First-principles data

Compound & System & Functional & Remark & Result \\
\hline
1L MgCl$_2$ sliding on 1L ZrS$_2$ in parallel orientation from AbC-AbC to AbC-BcA stacking & sites labeled bottom to top, uppercase for anions and lowercase for cations, strained to the same lattice parameter & rev-vdW-DF2 & not checked against measurements; this method probably binds layers somewhat too strongly & AbC AbC stacking interlayer binding energy 14.72 meV Å⁻²; energy barrier for sliding out of AbC AbC stacking 16.15 meV per unit cell; sliding barrier per unit area out of AbC AbC stacking 1.400 meV Å⁻²; interlayer sliding barrier out of the AbC BcA stacking 6.03 meV per unit cell \\
bilayer of α-In2Se3-type Ga2Te3 (fourfold side down) sliding from AbBcA BaAcB to AbBcA CbBaC stacking & atomic planes listed from the bottom, A/B/C for anions and a/b/c for cations & optB86b-vdW & not checked against measurements; rough, as the gap is nearly or fully closed; a layer's own planes slip at some shifts, so it may keep its form only by symmetry; sensitive to the choice of valence shells & interlayer binding energy (in AbBcA CbBaC stacking) 21.62 meV/Å² \\
a 5-layer stack of MoSe2 in AbA BcB CaC AbA CaC stacking & sites lettered from the bottom, anions in capitals & optB86b-vdW & not checked against measurements; sensitive to the choice of valence shells & E$_b$ per interface 24.98 meV Å⁻² \\
PtS$_2$ monolayer on a polar CuGaP$_2$Se$_6$ monolayer & √3×√3 supercell stacked on 1×1 with a 30° rotation, lattice mismatch taken up by the polar layer, whose dipole points towards the PtS$_2$ on its side with Cu & rev-vdW-DF2 & not checked against measurements; the polarity is only the starting one, as the polar layer doesn't keep both; sensitive to the choice of valence shells & interlayer binding energy 21.17 meV Å⁻²; van der Waals gap (distance between facing atomic planes) 2.950 Å \\
a bilayer of HfSSe (Se-Hf-S from the bottom) on HfSSe (S-Hf-Se from the bottom) sliding from AbC AcB to AbC BaC stacking & sites lettered from the bottom, anions in capitals & LDA & not checked against measurements; the LDA lacks long-range dispersion & interlayer binding energy 11.88 meV Å⁻² \\
bilayer of GaSe-type Ga2SeTe (Se-Ga-Ga-Te from the bottom) sliding from AbbA BaaB to AbbA CbbC stacking & atomic planes listed from the bottom, A/B/C for anions and a/b/c for cations & optB86b-vdW & not checked against measurements; sensitive to the choice of valence shells & interlayer binding energy (in AbbA CbbC stacking) 18.79 meV/Å²; interlayer sliding barrier from the AbbA CbbC stacking 19.71 meV per unit cell; sliding barrier per area (out of AbbA CbbC stacking) 1.470 meV/Å²; sliding energy barrier per cell from AbbA BaaB stacking 14.76 meV per unit cell; peak interlayer shear stress (out of AbbA CbbC stacking) 326 MPa \\
5-layer MoS$_2$ (AbA/CaC/BcB/CaC/AcA stacking) & atomic planes listed from the bottom, A/B/C for anions and a/b/c for cations & optB86b-vdW & not checked against measurements; this method probably binds layers somewhat too strongly & E$_b$ per interface 25.26 meV Å⁻² \\
4-layer GaSe with AbbA BccB CbbC BccB stacking & atomic planes listed from the bottom, A/B/C for anions and a/b/c for cations & optB86b-vdW & not checked against measurements; sensitive to the choice of valence shells & E$_b$ per interface 18.63 meV Å⁻² \\
bilayer of ZrSSe (Se-Zr-S from the bottom) on GaSe sliding from AbbA BaC to AbbA CbA stacking & sites labeled bottom to top, uppercase for anions and lowercase for cations, strained to the same lattice parameter & rev-vdW-DF2 & not checked against measurements; sensitive to the choice of valence shells & interlayer binding energy (in AbbA CbA stacking) 18.23 meV/Å²; energy barrier for interlayer sliding away from AbbA CbA stacking 26.01 meV per unit cell; sliding barrier per area (out of AbbA CbA stacking) 2.138 meV/Å²; ΔE$_{slide}$ out of AbbA BaC stacking 6.64 meV per unit cell; peak interlayer shear stress (out of AbbA CbA stacking) 436 MPa \\
antiparallel CdI$_2$-type PbBr$_2$ bilayer along the AbC AcB → AbC BaC sliding path & atomic planes listed from the bottom, A/B/C for anions and a/b/c for cations & optB86b-vdW & not checked against measurements; sensitive to the choice of valence shells & interlayer binding energy 13.99 meV Å⁻²; barrier height along the sliding path 21.10 meV per unit cell; E$_{barrier}$/A for interlayer sliding 1.286 meV Å⁻²; theoretical shear strength for interlayer slip 262 MPa \\
parallel MoGe$_2$N$_4$ bilayer sliding from AbBcBbA BcCaCcB to AbBcBbA CaAbAaC stacking & atomic planes listed from the bottom, A/B/C for anions and a/b/c for cations & optB86b-vdW & not checked against measurements; this method probably binds layers somewhat too strongly & interlayer binding energy 25.67 meV Å⁻²; barrier height along the sliding path 15.03 meV per unit cell; E$_{barrier}$/A for interlayer sliding 1.919 meV Å⁻² \\
7-layer stack of H-MoTe2 in AbA BcB CaC AbA BcB CaC AbA stacking & atomic planes listed from the bottom, A/B/C for anions and a/b/c for cations & rev-vdW-DF2 & not checked against measurements; sensitive to the choice of valence shells & E$_b$ per interface 22.88 meV Å⁻² \\
parallel bilayer of MgI$_2$ along the sliding pathway from AbC/AbC to AbC/BcA stacking & atomic planes listed from the bottom, A/B/C for anions and a/b/c for cations & r²SCAN+rVV10 & not checked against measurements & AbC AbC stacking interlayer binding energy 11.01 meV Å⁻²; energy barrier for sliding out of AbC AbC stacking 14.23 meV per unit cell; sliding barrier per unit area out of AbC AbC stacking 0.953 meV Å⁻²; interlayer sliding barrier out of the AbC BcA stacking 12.42 meV per unit cell; maximum restoring shear stress for interlayer sliding away from AbC AbC stacking 197 MPa \\